Calculated properties

Calculations on Ta<sub>0.55</sub>Si<sub>0.29</sub>Hf<sub>0.1</sub>Zr<sub>0.06</sub>O<sub>2.27</sub> glass with r2SCAN+rVV10 (remark: a learned potential made the glass) yield a density of 5.994 g/cm³, a Young's modulus of 82.8 GPa, a mean coordination of the cations of 5.12, a mean bond length of 1.893 Å and a formation energy of -3.08 eV/atom.

With r2SCAN+rVV10, we obtain for Ge<sub>0.31</sub>Si<sub>0.38</sub>Se<sub>0.31</sub> glass (remark: a learned potential made the glass) a density of 3.966 g/cm³, a Young's modulus of 59.9 GPa, a mean coordination of 3.38, a mean bond length of 2.396 Å and a formation energy of -0.0375 eV/atom.

Calculations on Zn<sub>0.62</sub>Ga<sub>0.31</sub>In<sub>0.07</sub>O<sub>x</sub> glass with r2SCAN+rVV10 (remark: a learned potential made the glass) yield a density of 5.522 g/cm³, a Young's modulus of 94.4 GPa, a mean coordination of the cations of 4.31, a mean bond length of 1.965 Å and a formation energy of -1.72 eV/atom.

Calculations on Ge<sub>0.26</sub>Sb<sub>0.36</sub>Te<sub>0.38</sub> glass with r2SCAN+rVV10 (remark: a learned potential made the glass) yield a density of 5.797 g/cm³, a Young's modulus of 27.6 GPa, a mean coordination of 2.99, a mean bond length of 2.775 Å and a formation energy of 0.0794 eV/atom.

With r2SCAN+rVV10, we obtain for Ge<sub>0.4</sub>As<sub>0.17</sub>Se<sub>0.43</sub> glass (remark: a learned potential made the glass) a density of 4.698 g/cm³, a Young's modulus of 29.0 GPa, a mean coordination of 2.97, a mean bond length of 2.455 Å and a formation energy of -0.0858 eV/atom.

Calculations on Ba<sub>0.4</sub>La<sub>0.34</sub>Si<sub>0.26</sub>O<sub>1.43</sub> glass with r2SCAN+rVV10 (remark: a learned potential made the glass) yield a density of 5.177 g/cm³, a Young's modulus of 53.4 GPa, a mean coordination of the cations of 6.00, a mean bond length of 2.461 Å and a formation energy of -3.35 eV/atom.

With a learned potential, we obtain for As<sub>0.41</sub>Sb<sub>0.18</sub>Te<sub>0.41</sub> glass a density of 5.567 g/cm³, a number density of 31.94 atoms/nm³ and a mean coordination of 2.886.

With r2SCAN+rVV10, we obtain for B<sub>0.5</sub>Al<sub>0.31</sub>P<sub>0.19</sub>O<sub>1.69</sub> glass (remark: a learned potential made the glass) a density of 2.258 g/cm³, a Young's modulus of 50.9 GPa, a mean coordination of the cations of 3.60, a mean bond length of 1.550 Å and a formation energy of -2.70 eV/atom.

With r2SCAN+rVV10, we obtain for Ge<sub>0.19</sub>Te<sub>0.81</sub> glass (remark: a learned potential made the glass) a density of 5.497 g/cm³, a Young's modulus of 18.5 GPa, a mean coordination of 2.52, a mean bond length of 2.728 Å and a formation energy of 0.0871 eV/atom.

Calculations on amorphous Si47Te53 with r2SCAN+rVV10 (remark: a learned potential made the glass) yield a density of 4.151 g/cm³, a Young's modulus of 27.6 GPa, a mean coordination of 2.94, a mean bond length of 2.490 Å and a formation energy of 0.0467 eV/atom.

Calculations on Ge<sub>0.23</sub>As<sub>0.17</sub>Se<sub>0.6</sub> glass with r2SCAN+rVV10 (remark: a learned potential made the glass) yield a density of 4.240 g/cm³, a Young's modulus of 16.5 GPa, a mean coordination of 2.62, a mean bond length of 2.401 Å and a formation energy of -0.140 eV/atom.

Calculations on Ga<sub>0.1</sub>Ge<sub>0.18</sub>As<sub>0.27</sub>Te<sub>0.45</sub> glass with a learned potential yield a density of 5.146 g/cm³, a number density of 31.72 atoms/nm³ and a mean coordination of 2.951.

Calculations on hafnium aluminum lanthanum zirconium oxynitride glass (Al/(Hf+Al+La+Zr) = 0.26, La/(Hf+Al+La+Zr) = 0.15, Zr/(Hf+Al+La+Zr) = 0.13, N/(N+O) = 0.34) with r2SCAN+rVV10 (remark: a learned potential made the glass) yield a density of 7.171 g/cm³, a Young's modulus of 135 GPa, a mean coordination of the cations of 5.57, a mean bond length of 2.141 Å and a formation energy of -2.88 eV/atom.

With r2SCAN+rVV10, we obtain for Ge<sub>0.42</sub>Sb<sub>0.23</sub>Se<sub>0.35</sub> glass (remark: a learned potential made the glass) a density of 5.157 g/cm³, a Young's modulus of 36.0 GPa, a mean coordination of 3.14, a mean bond length of 2.566 Å and a formation energy of -0.0301 eV/atom.

With r2SCAN+rVV10, we obtain for amorphous Si59Zn32Ge9 oxide (remark: a learned potential made the glass) a density of 3.063 g/cm³, a Young's modulus of 53.5 GPa, a mean coordination of the cations of 3.95, a mean bond length of 1.744 Å and a formation energy of -2.47 eV/atom.

With a learned potential, we obtain for silicon tantalum oxynitride glass (Ta/(Si+Ta) = 0.17, N/(N+O) = 0.12) a density of 3.218 g/cm³, a number density of 67.58 atoms/nm³ and a mean coordination of the cations of 4.162.

With r2SCAN+rVV10, we obtain for Ge<sub>0.23</sub>As<sub>0.15</sub>Te<sub>0.62</sub> glass (remark: a learned potential made the glass) a density of 5.318 g/cm³, a Young's modulus of 20.0 GPa, a mean coordination of 2.63, a mean bond length of 2.650 Å and a formation energy of 0.0713 eV/atom.

With r2SCAN+rVV10, we obtain for La<sub>0.49</sub>Ti<sub>0.23</sub>Zr<sub>0.16</sub>Hf<sub>0.12</sub>O<sub>1.75</sub> glass (remark: a learned potential made the glass) a density of 6.078 g/cm³, a Young's modulus of 104 GPa, a mean coordination of the cations of 6.51, a mean bond length of 2.294 Å and a formation energy of -3.68 eV/atom.

With r2SCAN+rVV10, we obtain for amorphous Al93Si7 oxynitride with 28% N (remark: a learned potential made the glass) a density of 3.078 g/cm³, a Young's modulus of 176 GPa, a mean coordination of the cations of 4.32, a mean bond length of 1.823 Å and a formation energy of -2.63 eV/atom.

With r2SCAN+rVV10, we obtain for Si<sub>0.42</sub>Al<sub>0.31</sub>B<sub>0.16</sub>Mg<sub>0.11</sub>O<sub>1.66</sub> glass (remark: a learned potential made the glass) a density of 2.578 g/cm³, a Young's modulus of 84.9 GPa, a mean coordination of the cations of 4.07, a mean bond length of 1.709 Å and a formation energy of -2.96 eV/atom.

Calculations on amorphous Al50Si35La15 oxynitride with 35% N with a learned potential yield a density of 3.593 g/cm³, a number density of 79.54 atoms/nm³ and a mean coordination of the cations of 4.59.

With r2SCAN+rVV10, we obtain for Zr<sub>0.49</sub>Ti<sub>0.26</sub>Si<sub>0.18</sub>Y<sub>0.07</sub>O<sub>1.96</sub> glass (remark: a learned potential made the glass) a density of 4.531 g/cm³, a Young's modulus of 118 GPa, a mean coordination of the cations of 5.81, a mean bond length of 2.034 Å and a formation energy of -3.44 eV/atom.

With r2SCAN+rVV10, we obtain for silicon aluminum oxynitride glass (Al/(Si+Al) = 0.2, N/(N+O) = 0.74) (remark: a learned potential made the glass) a density of 2.965 g/cm³, a Young's modulus of 208 GPa, a mean coordination of the cations of 4.06, a mean bond length of 1.749 Å and a formation energy of -1.56 eV/atom.

Calculations on In<sub>0.65</sub>Zn<sub>0.35</sub>O<sub>x</sub> glass with r2SCAN+rVV10 (remark: a learned potential made the glass) yield a density of 6.551 g/cm³, a Young's modulus of 99.6 GPa, a mean coordination of the cations of 5.14, a mean bond length of 2.111 Å and a formation energy of -1.70 eV/atom.